At the TASK level, interstitial F near the interface of amorphous Al2O3 on amorphous InGaZnO4 (0.2 Å into the amorphous Al2O3 from interface 1, bonded to 2 Al at charge +1, bonded to 3 Al at charge -1) (remark: one site in one model; shallow levels aren't counted) shows a most stable charge state over the full E_F range of the a-InGaZnO4 bandgap of -1 e.